{"compound": "HgInAsSe", "space_group": "R3m", "system": "+3.38% shear strain between [1-100] and [11-20]", "method": "PBEsol", "reflectance at 589 nm [%]": 39.26, "refractive index at 589 nm": 3.403, "extinction coefficient at 589 nm": 1.739, "refractive index at 193 nm": 1.489, "extinction coefficient at 193 nm": 2.076}